Computed values

## PbGaO(PO4) (P212121)
r2SCAN meta-GGA results
density: 6.05 g/cm³
cohesive energy: 4.99 eV/atom